First-principles data

1. Pm-3n niobium-germanium(100)/Pna2_1 magnesium silicon nitride (010) contact: r²SCAN+rVV10 with HSE06 band edges (remark: this method failed a lab check: a barrier's change between two metals on one substrate) n-type SBH 2.52 eV, p-type SBH 3.06 eV
2. P-3m1 Sb2Te(0001)/Pmc2_1 AlGaN2(100) [wurtzite (11-20)] contact: r²SCAN+rVV10 with HSE06 band edges (remark: this method failed a lab check: a barrier's change between two metals on one substrate) n-type SBH 2.23 eV, p-type SBH 2.16 eV
3. P4/mmm titanium aluminide (110)/R-3m TlErS2(0001) contact: r²SCAN+rVV10 with HSE06 band edges (remark: this method failed a lab check: a barrier's change between two metals on one substrate; 4f levels left out) n-type SBH 1.15 eV, p-type SBH 0.662 eV
4. ruthenium(11-20)/1L tin disulfide: r²SCAN+rVV10 with HSE06 band edges (remark: the sheet didn't stay whole; this method failed a lab check: a barrier's change between two contacts, against spectra) n-type SBH 0.617 eV, p-type SBH 1.85 eV
5. P6_3/mmc lanthanum(0001)/C2/c zinc metasilicate (110) contact: r²SCAN+rVV10 with HSE06 band edges (remark: this method failed a lab check: a barrier's change between two metals on one substrate) n-type SBH 1.36 eV, p-type SBH 4.19 eV
6. Fm-3m copper(100)/I-42d silver indium telluride (110) contact: r²SCAN+rVV10 with HSE06 band edges (remark: this method failed a lab check: a barrier's change between two metals on one substrate) n-type SBH 0.0257 eV, p-type SBH 0.771 eV
7. P-6m2 molybdenum monocarbide (10-11)/R3m molybdenum disulfide (0001) contact: r²SCAN+rVV10 with HSE06 band edges (remark: this method failed a lab check: a barrier's change between two metals on one substrate) n-type SBH 0.505 eV, p-type SBH 0.905 eV
8. Im-3m tungsten(100)/Pmn2_1 Cu2CdSiS4(110) contact: r²SCAN+rVV10 with HSE06 band edges (remark: this method failed a lab check: a barrier's change between two metals on one substrate) n-type SBH 0.933 eV, p-type SBH 1.42 eV
9. Pm-3m CuAu3(100)/P4mm barium titanate (100) contact: r²SCAN+rVV10 with HSE06 band edges (remark: this method failed a lab check: a barrier's change between two metals on one substrate) n-type SBH 0.151 eV, p-type SBH 3.13 eV
10. lithium tantalate (10−10) (lithium niobate type) covered by gold(111): r²SCAN+rVV10 with HSE06 band edges n-type SBH 2.39 eV
11. niobium(110)/1L tin monosulfide: r²SCAN+rVV10 with HSE06 band edges (remark: the sheet didn't stay whole; this method failed a lab check: a barrier's change between two contacts, against spectra) n-type SBH 1.14 eV, p-type SBH 0.994 eV
12. NiAl(110) on YF3(001) (β-YF3 structure): r²SCAN+rVV10 with HSE06 band edges n-type SBH 3.89 eV
13. I4/mmm TiGa3(001)/I4/mmm barium orthostannate (001) contact: r²SCAN+rVV10 with HSE06 band edges (remark: this method failed a lab check: a barrier's change between two metals on one substrate) n-type SBH 0.664 eV, p-type SBH 3.76 eV
14. I41/amd Sn(110) on Fd-3m La2Hf2O7(110), fit 2: r²SCAN+rVV10 with HSE06 band edges (remark: this method failed a lab check: a barrier's change between two metals on one substrate) n-type SBH 2.16 eV, p-type SBH 3.75 eV
15. Fm-3m gold(111)/I4/m XeIF7(001) contact, lattice match 2: r²SCAN+rVV10 with HSE06 band edges (remark: this method failed a lab check: a barrier's change between two metals on one substrate) n-type SBH 0.667 eV, p-type SBH 4.03 eV
16. Fm-3m titanium nitride (100)/P-4m2 HgCdTe2(001) [zincblende (100)] contact: r²SCAN+rVV10 with HSE06 band edges (remark: this method failed a lab check: a barrier's change between two metals on one substrate) n-type SBH -0.442 eV, p-type SBH 0.874 eV